Simulation summary

| crystal | space group | case | method | result |
|---|---|---|---|---|
| AlScIn2As4 | No. 160 | - | rev-vdW-DF2 | m_h* (harmonic average over directions) 0.272 m0 |
| AlFeCo2 | No. 225 | -2.4% uniaxial strain along [001] | r2SCAN meta-GGA | lowest zone-centre optic mode frequency (negative when imaginary) 255.3 1/cm |